DFT results

Within HSE06 hybrid DFT, the (010) surface of MnBiO4 in Cmmm (13.5 Å film) is found to have a D(E) averaged from about 0.2 eV below to about 0.2 eV above EF of 0.100 states/eV per atom, a spin polarization ratio near the Fermi energy of 100 % and a highest spin magnetic moment among all atomic sites of 3.297 μ_B.
Within r2SCAN meta-GGA, a film with its surfaces parallel to the (110) planes of SnZnRhIr (around 9 angstroms thick, outermost iridium swapped out for cobalt) is found to have a D(E) averaged from about 0.2 eV below to about 0.2 eV above EF of 0.384 states/eV per atom, a spin polarization ratio near the Fermi energy of -19.05 % and a highest spin magnetic moment among all atomic sites of 1.681 μ_B.
tetragonal Al₄PtIr₃ in P4/mmm was studied in HISS, where its D(E) averaged from about 0.2 eV below to about 0.2 eV above EF equals 0.122 states/eV per atom.
Within DFT (PBEsol), a (101̄0)-oriented trigonal WTiP₂ surface in P3̄m1 (11.0 Å slab) is found to have a D(E) averaged from about 0.2 eV below to about 0.2 eV above EF of 0.734 states/eV per atom.